formula & symmetry & theory & L* value & a* & CIE b* & C*$_{ab}$ \\
\hline
tetragonal RuWV$_{2}$ & P4/mmm & DFT-r2SCAN & 83 & 0.00 & 2 & 2 \\
TaNiAl & Imma & DFT-r2SCAN & 78 & 1 & 5 & 5 \\
Sc8Ni2Ir & C2/m & DFT-r2SCAN & 74 & 2 & 0.00 & 2 \\
tetragonal Rh$_{3}$ZrSc$_{2}$ & P4/mmm & DFT-r2SCAN & 71 & 6 & 13 & 14 \\
La2BiTe & R-3m & r2SCAN+rVV10 & 63 & -1 & -4 & 4 \\
orthorhombic Zn$_{2}$Y & Imma & DFT-r2SCAN & 77 & 3 & 10 & 10 \\
orthorhombic GaZnAuZr & Pmmm & DFT-r2SCAN & 73 & 2 & -1 & 2 \\
cubic Mg$_{4}$As$_{3}$ & I$\bar{4}$3d & DFT-r2SCAN & 61 & -4 & -12 & 13 \\
orthorhombic Mo$_{3}$Nb$_{3}$B$_{4}$ & Amm2 & DFT-r2SCAN & 79 & -1 & 1 & 1 \\
Mg3Cu4Al2 & C2/m & DFT-r2SCAN & 87 & 0.00 & 2 & 2 \\
rhombohedral Zr$_{4}$BaTe$_{8}$ & R$\bar{3}$m & r2SCAN+rVV10 & 54 & 13 & 0.00 & 13 \\
tetragonal RhCuSr$_{2}$O$_{6}$ & I4/m & DFT-r2SCAN & 66 & 2 & 33 & 33 \\
SrPd4In6 & P-6m2 & DFT-r2SCAN & 86 & -1 & 11 & 11 \\
tetragonal Rh$_{3}$NiLa$_{2}$As$_{4}$ & P$\bar{4}$m2 & DFT-r2SCAN & 71 & 1 & 1 & 2 \\
orthorhombic Ga$_{3}$Zn$_{2}$Ag & Fddd & DFT-r2SCAN & 90 & 0.00 & 0.00 & 0.00 \\
Sc5IrPt2 & Pbam & DFT-r2SCAN & 74 & 2 & 8 & 8 \\